First-principles data

Task: estimate the r²SCAN result for the Σ13 (31-40)[0001] symmetric tilt grain boundary in hcp Os (remark: this method missed its lab check).
Answer: interfacial energy of the grain boundary 2.424 J/m² and interface excess volume per area 0.35 Å

Q: What does LDA give for a perovskite (BaTiO₃)_8 cell with Ti occupying 1 of the Ba positions and 1 more left vacant (lowest-energy configuration found, zero stress, space group Pm, pseudocubic axes with a ≤ b ≤ c) (remark: not checked against measurements)?
A: The lattice parameter along the a axis is 3.836 Å, the b is 3.847 Å, the c lattice parameter is 4.185 Å, the cell volume divided by the number of formula units is 61.74 Å^3, the mean angle subtended at a shared anion by adjacent octahedral cations is 163.2 deg and the max. cell-angle deviation from 90° is 1.5 deg.

Q: What does HSE06 give for the point defect Sb_Si in sinoite (Si₂N₂O) (charge 0, spin 1/2, about C1 symmetry, nucleus: Si with 1 O at 1.64 Å and 3 N at 1.71 to 1.73 Å, 3.09 Å from the atom with the most spin)?
A: The integrated spin magnetization in the atom's Voronoi volume is 0.001 electrons, the integrated s spin density inside the atomic PAW sphere is -0.001 electrons, the net p-electron spin within the atom's projector augmented-wave sphere is -0.001 electrons and the integrated d spin density inside the atomic PAW sphere is 0.001 electrons.

Q: What does r2SCAN on r2SCAN+rVV10 geometries give for a surface N atom (bonded to 5 Ti, and to Ta of the adsorbate; 0.1 Å above the adsorbate-free surface's top heavy atom) beside intact adsorbed TaCl5 on bare TiN(100) (coverage 0.86 per nm²)?
A: The ground-state Bader charge of N is -1.88 e and the Bader charge on N in the core-hole state, including the charge of the hole is -1.57 e.

Task: estimate the PBEsol (partly with r2SCAN force constants) + T-matrix and Boltzmann transport result for the point defect C_N in cubic BN in F4̄3m (q = -1, defect density 1×10²⁰ cm⁻³, without phonon-carrier scattering) (remark: the same calculation in r2SCAN missed its lab check on dopants that give free carriers).
Answer: average defect scattering rate of 3 THz phonons from mass contrast alone 0.00058 ns⁻¹, average defect scattering rate of 4 THz phonons from mass contrast alone 0.0019 ns⁻¹, average defect scattering rate of 6 THz phonons from mass contrast alone 0.010 ns⁻¹, average defect scattering rate of 8 THz phonons from mass contrast alone 0.034 ns⁻¹, average defect scattering rate of 12 THz phonons from mass contrast alone 0.21 ns⁻¹ and average defect scattering rate of 16 THz phonons from mass contrast alone 0.99 ns⁻¹

Q: What does PBEsol on r2SCAN geometries give for Bi substituting for Rh at the (111) coherent twin boundary in cubic Rh in Fm3̄m (remark: not checked against measurements)?
A: The ΔE_seg (site adjacent to the fault plane, nearest position, negative = segregation favored) is -0.037 eV and the segregation energy at the lowest-energy site near the fault (negative = bound) is -0.042 eV.

Task: estimate the r2SCAN on HSE06 geometries result for a nearest-neighbor V_Al–B_Al pair in wurtzite AlN in P6₃mc (charge 0, spin 3/2, about C1 symmetry, nucleus: N with 1 B at 1.59 Å and 2 Al at 1.93 to 1.94 Å, with the most spin) (remark: in a test radical the isotropic part was over 25% off the all-electron value).
Answer: ¹⁴N Fermi contact hyperfine constant 17.3 MHz and ¹⁴N dipolar HFCC A_dip (A∥ = A_iso + 2A_dip) 12.2 MHz

Task: estimate the PBEsol result for AlN, layered hexagonal, buckling suppressed by constraint, cation-site dopants Mg (16.7%) and Zr (16.7%) (fully relaxed, single Al₃₂Mg₈Zr₈N₄₈ SQS) (remark: not checked against measurements).
Answer: energy referenced to the wurtzite polymorph 68.5 meV per formula unit

Task: estimate the r2SCAN+rVV10 result for polar orthorhombic (Pca21) Hf0.5Zr0.5O2 with Sc on 6.25% of the cation sites and compensating vacancies on 1.56% of the O sites (stress-free, one quasi-random Hf15Zr15Sc2O63 cell, uniform polarization reversal with oxygen crossing the cation planes, through Pbcm).
Answer: transition-state cell volume normalized per cation site 32.82 Å^3 and calculated E_gap (at the transition state) 3.83 eV

Task: estimate the a collision-limit estimate on PBE0-D3(BJ) result for the gas-phase reaction Zn(hmds)2 → Zn(hmds) + hmds (hmds: bis(trimethylsilyl)amido) (remark: not checked against measurements).
Answer: log10 of an upper bound on the high-pressure rate constant in s⁻¹ at 200 °C -21.9, log10 of an upper bound on the high-pressure rate constant in s⁻¹ at 300 °C -14.3 and log10 of an upper bound on the high-pressure rate constant in s⁻¹ at 400 °C -9.0

Q: What does B2GP-PLYP-D3(BJ)//ωB97X-D3(BJ) give for the gas-phase dissociative ionization e⁻ + GeH2(iBu) → GeH2⁺ (as loosely held pieces) + iBu + 2 e⁻ (remark: not checked against measurements)?
A: The thermochemical threshold Eth(0 K) is 10.84 eV.

Q: What does optB88-vdW//rev-vdW-DF2 give for HCOOH* decomposition to COOH* + H* over Ru(0001) in the presence of coadsorbed ethylcyclopentadienyl (EtCp) at 1.3 nm⁻² (1.59 nm² surface supercell) (remark: the same calculation in rev-vdW-DF2 missed its lab check on clean surfaces' barriers; the clean surface's cell may differ in width)?
A: The ETS(covered) − ETS(clean), both relative to the gas phase is -0.01 eV.

Q: What does r2SCAN+rVV10 give for a single Pt adatom on a free monolayer of MoS2, with one top S in 16 missing (adsorption only, no surface reaction) (remark: this method missed its lab check)?
A: The binding energy relative to the free atom (positive = bound) is 5.81 eV.

Q: What does PBE0-D4//rev-vdW-DF2 give for solid Zr(C5Me5)(C7H15N2)(Me)2 (C7H15N2 has SMILES CCN=C[N-]C(C)(C)C) (disordered molecular crystal modeled as ordered, space group P21/c, 4 formula units in the primitive cell) (remark: the same calculation in rev-vdW-DF2 missed its lab check on differences between like compounds)?
A: The vibrationless sublimation energy Δ_subE at 0 K is 104.2 kJ mol⁻¹, the sublimation enthalpy at 298 K from the static energy with a −2RT correction is 99.3 kJ mol⁻¹ and the dispersion component (D4) of the static energy of sublimation is 123.0 kJ mol⁻¹.

Task: estimate the PBE0-D3(BJ) result for the gas-phase reaction BeF2 → BeF + F.
Answer: Be-F bond length to the leaving ligand in the reactant 1.378 Å, total WMBO to the leaving ligand 0.34, relaxed force constant of the breaking bond 552 N/m, net Bader charge on the leaving group in the reactant -0.88 e and De (frozen fragment geometries) 677 kJ mol⁻¹

Q: What does PBE0-D3(BJ)//ωB97X-D3(BJ) give for the unimolecular gas-phase decomposition of Al(SH)₃ to Al(SH)₂ + SH (remark: not checked against measurements)?
A: The bond dissociation energy at 0 K is 3.84 eV.

Task: estimate the PBE0-D3(BJ)//ωB97X-D3(BJ) result for the gas-phase dissociative ionization e⁻ + BaMe2 → BaMe + CH3⁺ + 2 e⁻ (remark: not checked against measurements).
Answer: thermochemical threshold Eth(0 K) 11.96 eV

Q: What does r2SCAN+rVV10 give for a vacuum-separated ZrO₂ (111) slab containing 5 cation planes and constructed from the non-centrosymmetric orthorhombic structure (space group Pca2_1) (slab at +3% equibiaxial strain, polar axis along [001], coverage of 1 OH⁻ (positive face) and 1 H⁺ (negative face) per 49 Å²) (remark: not checked against measurements)?
A: The bulk stress σxx at the same strain (x along the 7.39 Å in-plane cell edge, tension positive) is 8.37 GPa, the bulk stress σyy at the same strain (y in-plane and perpendicular to the 7.39 Å cell edge, tension positive) is 8.00 GPa, the in-plane shear stress along the 7.39 Å cell axis (absolute value, bulk reference at the same strain) is 1.00 GPa, the surface stress component parallel to the 7.39 Å lattice vector (positive = tensile) is 3.51 N/m, the tension-positive surface stress at right angles to the cell's 7.39 Å side is 2.26 N/m and the abs. shear surface stress (along the 7.39 Å cell axis) is 0.46 N/m.

Q: What does ωB97M-V/C-PCM//B3LYP-D4 give for the cleavage of the Ta–O bond by aqueous H₂PO₄⁻ in the TaO(OH)₂-OTaO(OH)₂ cluster model of Ta₂O₅ (3 additional explicit water molecules, 1 M etchant, pathway in which the metal first binds the incoming group) (remark: this method missed its lab check; in ωB97M-V/SMD it lies below a neighboring minimum, so is no barrier from that side; includes the metal's uptake of water; the metal may hold too few waters; forms with a further bridge, which can be much lower, were left out)?
A: The free energy of the third transition state (Ta-O bond breaking) with respect to the isolated reactants at 25 °C is -62.1 kJ mol⁻¹.

Q: What does PBEsol ΔSCF on r2SCAN+rVV10 geometries give for an F atom (bonded to P; one of 5 alike) of intact adsorbed PF5 on low-cristobalite SiO₂ (101) facet terminated by single silanols at 4.9/nm² (at a coverage of 0.61/nm²) (remark: its lab check passed, but had no case like this; at best metastable, as a reacted form is lower)?
A: The F 1s XPS binding energy referred to the vacuum level of the surface before adsorption and calibrated to a single measured peak is 692.98 eV.

Q: What does ωB97M(2)//PBE0-D3(BJ) give for the gas-phase reaction Ru(EtCp)(dmpd) + HF → Ru(EtCp)F + Hdmpd (dmpd: 2,4-dimethylpentadienyl) (remark: not checked against measurements; the saddle lies below the separated products; the barrier from the reactants' complex may be much higher)?
A: The enthalpy of activation, ΔH‡, at T = 298 K for a single step, with separated reactants as the zero of enthalpy is 85.1 kJ mol⁻¹.

Task: estimate the B2GP-PLYP-D3(BJ)//ωB97X-D3(BJ) result for the gas-phase dissociative electron attachment e⁻ + Ti(OMe)4 → Ti(OMe)3 + OCH3⁻ (remark: not checked against measurements).
Answer: thermochemical threshold Eth(0 K) 2.62 eV

Task: estimate the r2SCAN + Landauer transport result for the Σ17 (410)[001] symmetric tilt grain boundary in bcc Mo (remark: this method missed its lab check).
Answer: AR 0.816 fΩ m², R̄ 50.1 % and Landauer conductance per unit cross-sectional area 0.6146 ×10¹⁵ S/m²

Q: What does HSE06 ΔSCF on r2SCAN geometries give for the point defect Tc_Si in β-Si₃N₄ (charge -1, atom: N with 2 Si at 1.66 to 1.67 Å and 1 Tc at 1.97 Å, 2.0 Å from the defect) (remark: such values missed their lab check)?
A: The N 1s core-level shift relative to the same site in the perfect crystal is -1.70 eV and the N 1s BE shift referenced to the mean over N sites in the pristine host is -1.60 eV.

Q: What does HSE06 on r2SCAN+rVV10 geometries give for a free-standing (001) film of 4 cation layers cut from polar orthorhombic (Pca21) Hf0.5Zr0.5O2 (polar axis c, Hf and Zr in alternate planes, with 1 × (F⁻ added on the positive face and O replaced by F on the negative face) per 26 Å² cell) (remark: not checked against measurements)?
A: The specific surface energy (mean of both faces, relative to the crystal and free HF and H2O at 0 K) is 0.98 J/m², the E − E_ref (ref.: bulk monoclinic P21/c with isolated HF and H₂O at 0 K) is 472.2 meV per cation, the E(parent bulk) − E(monoclinic P21/c bulk) is 67.1 meV per cation and the vacuum level offset ΔE_vac (positive polar face minus negative polar face) is -1.02 eV.

Q: What does RPBE on r2SCAN geometries give for Mo diffusion via vacancies in hexagonal TaN in P6̄m2 (Ta-site substitutional–vacancy pair, vacancy also on the Ta site) (remark: the same calculation in r2SCAN missed its lab check)?
A: The Ea for diffusion at constant cv is 3.19 eV.

Q: What does PBE0-D3(BJ) on r2SCAN+rVV10 geometries give for the reaction Si-F + H2 → Si-H + HF of one molecule with one Si-F bond in FSG (SiOF) with 7 at.% F (modeled as Si₃₆F₈O₆₈) (one representative scissile bond of 1.59 Å, first coordination shells: 1 F and 3 O around the attacked Si, 1 Si around the leaving F) (remark: not checked against measurements; the glass is a bond-switching model)?
A: The initial-state energy (molecule next to the bond) referenced to the free gas and the bare glass is -0.11 eV.

Task: estimate the B2GP-PLYP-D3(BJ)//ωB97X-D3(BJ) result for the gas-phase dissociative ionization e⁻ + Rh(OMe)3 → Rh(OMe)2 + OCH3⁺ (rearranged) + 2 e⁻ (remark: not checked against measurements).
Answer: thermochemical threshold Eth(0 K) 9.65 eV

Task: estimate the DD-r2SCAN result for Sr on Hf's site in monoclinic HfO2 in P21/c (net spin 2 μB at charge +2 and 1 μB at charge +1, in a metastable form at charge +1) (remark: the host also self-traps holes; such values missed their lab check).
Answer: vertical absorption energy for exciting a valence band electron to the defect at charge +2 2.41 eV

Q: What does r²SCAN give for the point defect F_O in monoclinic ZnGaInO₄ in P2/m (row-type Ga/Zn order, net charge +1, at the O position 1.98 Å from 1 Zn and between 2.15 and 2.17 Å from 3 In) (remark: such values missed their lab check, which had only other elements)?
A: The initial-state ΔBE(Zn 2p) vs. defect-free crystal (single atom at r = 2.2 Å from defect center) is 0.50 eV and the initial-state In 3d core-level shift (CLS) in binding energy vs. pristine bulk, mean over 3 atoms 2.3 Å from the defect centre is 0.60 eV.

Task: estimate the r2SCAN ΔSCF on r2SCAN+rVV10 geometries result for an O atom (in ClMoO2; bonded to Mo, and to La of the surface; one of 2 alike) of the adsorbed product of the step MoO2Cl2 → MoO2Cl* + Cl* on bare h-La₂O₃(0001) (at a coverage of 0.83/nm²) (remark: not checked against measurements; the product may have lower forms).
Answer: O 1s initial-state shift vs. Mo-bound O in MoO₂Cl₂(g) -2.67 eV

Task: estimate the PBE0-D3(BJ) on r2SCAN+rVV10 geometries result for one HCl molecule in amorphous Si₄₆N₃₂C₂₆H₂₈ (SiCN:H, [H] = 21 at.%) (at the minimum-energy site of one simulation cell, centre 1.6 Å from the closest atom of the guest-free glass, closest contact H···N = 1.92 Å) (remark: not checked against measurements; the glass is a bond-switching model; bonds of the glass change; for the intact gas, which may also react with the glass; counted from a lower form of the glass).
Answer: solution energy (relative to the free gas, negative if bound) -0.66 eV